Simulation summary

| compound | space group | method | remark | highest optical phonon frequency at Γ [cm^-1] |
|---|---|---|---|---|
| hexagonal Ag2LaMg | P63/mmc | DFT (PBEsol) | without LO-TO splitting | 227 |
| orthorhombic BiSrAs | Cmcm | MACE-MPA-0 (machine-learned potential) | without LO-TO splitting | 133 |
| tetragonal Pd3NbZr4 | P4/mmm | DFT (PBEsol) | without LO-TO splitting | 217 |
| Hg2Zn3Se4Te | R3m | MACE-MPA-0+D3(BJ) (machine-learned potential) | without LO-TO splitting | 219 |
| tetragonal Ni2La2O5 | P42/m | MACE-MPA-0 (machine-learned potential) | without LO-TO splitting | 533 |
| orthorhombic CuPd8Ge2 | Immm | DFT (PBEsol) | without LO-TO splitting | 220 |
| tetragonal Al3Fe2Mn | P4/mmm | DFT (r2SCAN) | doubtful: it relaxed to a cell whose proportions differ from the given one's by over 8%; without LO-TO splitting | 365 |
| cubic AlFeMnTi | F-43m | MACE-MPA-0 (machine-learned potential) | without LO-TO splitting | 306 |
| orthorhombic Ag2SiS3 | Cmc21 | DFT (PBEsol) | without LO-TO splitting | 557 |
| tetragonal Co2Mo2W | I4mm | PET-OMat-S (machine-learned potential) | without LO-TO splitting | 242 |
| Pd3Cu | P63/mmc | MACE-MPA-0 (machine-learned potential) | without LO-TO splitting | 212 |
| tetragonal ZnIrMg | I4mm | DFT (PBEsol) | without LO-TO splitting | 311 |
| tetragonal SnGa6 | P4/nbm | MACE-MPA-0 (machine-learned potential) | without LO-TO splitting | 196 |
| orthorhombic CuBSe2 | Pna21 | DFT (PBEsol) | without LO-TO splitting | 621 |
| Pt7Ag6 | R-3m | PET-OMat-S (machine-learned potential) | without LO-TO splitting | 228 |
| monoclinic Sc2Fe2CSn2 | C2/m | DFT (PBEsol) | without LO-TO splitting | 805 |
| monoclinic MoTa5 | C2/m | EAM (force field) | without LO-TO splitting | 191 |
| cubic InZnCaBa | F-43m | PET-OMat-S (machine-learned potential) | without LO-TO splitting | 123 |
| YCuBC | P4/nmm | SevenNet-0 (machine-learned potential) | without LO-TO splitting | 1017 |
| tetragonal In4Zr5Hf | P4/mmm | DFT (PBEsol) | without LO-TO splitting | 191 |
| rhombohedral NiRhTi2Sb2 | R3m | DFT (PBEsol) | without LO-TO splitting | 238 |
| trigonal VCrTlI6 | P312 | MACE-MPA-0 (machine-learned potential) | without LO-TO splitting | 206 |
| orthorhombic CoFe7 | Fmmm | PET-OMat-S (machine-learned potential) | without LO-TO splitting | 249 |
| trigonal In2NiPt3La2 | P3m1 | PET-OMat-S (machine-learned potential) | without LO-TO splitting | 164 |
| monoclinic InSeO3F | P21/m | SevenNet-0 (machine-learned potential) | without LO-TO splitting | 791 |
| monoclinic Sn6AuNi | C2/m | MACE-MPA-0 (machine-learned potential) | without LO-TO splitting | 229 |
| tetragonal Zn5SSe2Te2 | I-4m2 | Stillinger-Weber (force field) | without LO-TO splitting | 417 |
| Pd8Te | I4/mmm | DFT (PBEsol) | without LO-TO splitting | 193 |
| monoclinic Ni6Fe5Cr | C2/m | MEAM (force field) | without LO-TO splitting | 285 |
| orthorhombic Pt6Co5Mo | Immm | DFT (PBEsol) | without LO-TO splitting | 251 |
| tetragonal CoRuSc6 | I4/mmm | DFT (r2SCAN) | doubtful; without LO-TO splitting | 267 |
| β′-Cu4Ti | - | DFT (PBEsol) | without LO-TO splitting | 278 |